First-principles data

According to PBEsol+DMFT, HfSnVS₆ (P312, trigonal) has a largest lasting moment of a d shell in the paramagnet of 0.837 μB, a largest instantaneous moment of a d shell of 1.882 μB and a mass enhancement of the quasiparticles of 1.680.

According to PBEsol+DMFT, Ba2MnO3 (P-3m1) has a largest lasting moment of a d shell in the paramagnet of 4.886 μB and a largest instantaneous moment of a d shell of 4.897 μB.

According to PBEsol+DMFT, D019 MoCo₃ (P6₃/mmc, hexagonal) (uniaxial strain ε = -3% along [11̄00]) has a largest lasting moment of a d shell in the paramagnet of 0.242 μB, a largest instantaneous moment of a d shell of 1.761 μB and a mass enhancement of the quasiparticles of 1.514.

At the PBEsol+DMFT level, TiZrTaSe₆ (P3m1, trigonal) (under biaxial strain of -1.5% in the (0001) plane) shows a largest lasting moment of a d shell in the paramagnet of 0.073 μB, a largest instantaneous moment of a d shell of 1.470 μB and a mass enhancement of the quasiparticles of 1.031.

At the PBEsol+DMFT level, TiAgAl₃ (P3m1, trigonal) (under 15 GPa) shows a largest lasting moment of a d shell in the paramagnet of 0.250 μB, a largest instantaneous moment of a d shell of 1.710 μB and a mass enhancement of the quasiparticles of 1.153.

At the PBEsol+DMFT level, γ-TiAl (P4/mmm, tetragonal) (+3% shear deformation between [110] and [001]) shows a largest lasting moment of a d shell in the paramagnet of 0.296 μB, a largest instantaneous moment of a d shell of 1.660 μB and a mass enhancement of the quasiparticles of 1.303.

At the PBEsol+DMFT level, Cs₂NaVI₆ (P3̄m1, trigonal) shows a largest lasting moment of a d shell in the paramagnet of 2.176 μB and a largest instantaneous moment of a d shell of 2.429 μB.

According to PBEsol+DMFT, SrCaFeGeO₆ (P4/nmm, tetragonal) has a largest lasting moment of a d shell in the paramagnet of 3.663 μB and a largest instantaneous moment of a d shell of 3.836 μB.

According to PBEsol+DMFT, CaNi₂AlSi (I4̄m2, tetragonal) has a largest lasting moment of a d shell in the paramagnet of 0.045 μB, a largest instantaneous moment of a d shell of 0.944 μB and a mass enhancement of the quasiparticles of 1.143.

According to PBEsol+DMFT, Cr2FeGaN (P4/mmm) (+1.2% biaxial strain in the (001) plane) has a largest lasting moment of a d shell in the paramagnet of 1.108 μB and a largest instantaneous moment of a d shell of 2.196 μB.

According to PBEsol+DMFT, Fe₅Si (Cmmm, orthorhombic) has a largest lasting moment of a d shell in the paramagnet of 1.962 μB and a largest instantaneous moment of a d shell of 2.395 μB.

According to PBEsol+DMFT, Ir3Co (I4/mmm) (-2% uniaxial strain along [001]) has a largest lasting moment of a d shell in the paramagnet of 0.491 μB, a largest instantaneous moment of a d shell of 1.562 μB and a mass enhancement of the quasiparticles of 1.342.

According to PBEsol+DMFT, Nb₂C (P3̄m1, trigonal) has a largest lasting moment of a d shell in the paramagnet of 0.073 μB, a largest instantaneous moment of a d shell of 1.682 μB and a mass enhancement of the quasiparticles of 1.078.

At the PBEsol+DMFT level, Y5Rh2O12 (C2/m) (at 4 GPa) shows a largest lasting moment of a d shell in the paramagnet of 0.867 μB and a largest instantaneous moment of a d shell of 1.543 μB.

At the PBEsol+DMFT level, TiSe₂ (Pnma, orthorhombic) shows a largest lasting moment of a d shell in the paramagnet of 0.032 μB, a largest instantaneous moment of a d shell of 1.473 μB and a mass enhancement of the quasiparticles of 1.100.

At the PBEsol+DMFT level, Zr₂CrWTa₄C₈ (P1̄, triclinic) (under biaxial strain of +3% in the (001) plane) shows a largest lasting moment of a d shell in the paramagnet of 2.041 μB and a largest instantaneous moment of a d shell of 2.646 μB.

According to PBEsol+DMFT, Ta₃NbFe₄Co₄Ga₄ (P4̄3m, cubic) has a largest lasting moment of a d shell in the paramagnet of 0.564 μB, a largest instantaneous moment of a d shell of 1.748 μB and a mass enhancement of the quasiparticles of 1.832.

According to PBEsol+DMFT, Ni₆PtPd (Fm3̄m, cubic) has a largest lasting moment of a d shell in the paramagnet of 0.364 μB, a largest instantaneous moment of a d shell of 1.049 μB and a mass enhancement of the quasiparticles of 2.245.

According to PBEsol+DMFT, VMoFe (P4/nmm) has a largest lasting moment of a d shell in the paramagnet of 1.180 μB, a largest instantaneous moment of a d shell of 2.057 μB and a mass enhancement of the quasiparticles of 2.691.

At the PBEsol+DMFT level, TiNb₂Mn₃ (P4/mmm, tetragonal) (uniaxial strain ε = +1.2% along [001]) shows a largest lasting moment of a d shell in the paramagnet of 0.239 μB, a largest instantaneous moment of a d shell of 1.897 μB and a mass enhancement of the quasiparticles of 1.369.

At the PBEsol+DMFT level, VSn₃Se₈ (P3̄m1, trigonal) (under biaxial strain of -2.25% in the (0001) plane) shows a largest lasting moment of a d shell in the paramagnet of 1.249 μB, a largest instantaneous moment of a d shell of 2.085 μB and a mass enhancement of the quasiparticles of 1.928.

At the PBEsol+DMFT level, Ni₁₀HgAu (C2/m, monoclinic) shows a largest lasting moment of a d shell in the paramagnet of 0.331 μB, a largest instantaneous moment of a d shell of 1.026 μB and a mass enhancement of the quasiparticles of 2.365.

At the PBEsol+DMFT level, Hf2Fe2In (P4/mbm) shows a largest lasting moment of a d shell in the paramagnet of 0.817 μB, a largest instantaneous moment of a d shell of 1.880 μB and a mass enhancement of the quasiparticles of 1.974.

At the PBEsol+DMFT level, Mn4Rh4CuIr3Si4 (P-43m) shows a largest lasting moment of a d shell in the paramagnet of 3.686 μB and a largest instantaneous moment of a d shell of 3.817 μB.

At the PBEsol+DMFT level, FeCoB2 (P1) shows a largest lasting moment of a d shell in the paramagnet of 0.563 μB, a largest instantaneous moment of a d shell of 1.744 μB and a mass enhancement of the quasiparticles of 1.692.

At the PBEsol+DMFT level, FeF₄ (I4̄2m, tetragonal) shows a largest lasting moment of a d shell in the paramagnet of 3.834 μB and a largest instantaneous moment of a d shell of 3.933 μB.

At the PBEsol+DMFT level, NbAg₂ (P6/mmm, hexagonal) shows a largest lasting moment of a d shell in the paramagnet of 0.134 μB, a largest instantaneous moment of a d shell of 1.800 μB and a mass enhancement of the quasiparticles of 1.150.

According to PBEsol+DMFT, CrRh4 (I4/m) (-1% biaxial strain in the (001) plane) has a largest lasting moment of a d shell in the paramagnet of 1.790 μB, a largest instantaneous moment of a d shell of 2.728 μB and a mass enhancement of the quasiparticles of 2.081.

At the PBEsol+DMFT level, Mn₂Fe₂Ni₃ (Imm2, orthorhombic) shows a largest lasting moment of a d shell in the paramagnet of 1.108 μB, a largest instantaneous moment of a d shell of 2.297 μB and a mass enhancement of the quasiparticles of 2.061.

At the PBEsol+DMFT level, CrIr₃ (P6₃/mmc, hexagonal) (+2.25% strain along [0001], no Poisson relaxation) shows a largest lasting moment of a d shell in the paramagnet of 0.500 μB, a largest instantaneous moment of a d shell of 2.107 μB and a mass enhancement of the quasiparticles of 1.264.

According to PBEsol+DMFT, Mn₅Al₆ (Immm, orthorhombic) has a largest lasting moment of a d shell in the paramagnet of 2.521 μB and a largest instantaneous moment of a d shell of 2.916 μB.

At the PBEsol+DMFT level, Cr₃Hf₂Ta₃C₈ (P2/m, monoclinic) (uniaxial strain ε = +1.5% along [001]) shows a largest lasting moment of a d shell in the paramagnet of 1.341 μB, a largest instantaneous moment of a d shell of 2.256 μB and a mass enhancement of the quasiparticles of 2.456.